Calculated properties

At the HSE06 hybrid DFT level, a cubic Ni$_2$O$_4$Ti(100) slab [No. 227] (terminated by a half-occupied layer of Ni$_2$O$_4$, with Ti beneath, from the bulk band edges) shows an ionization potential of 7.68 eV.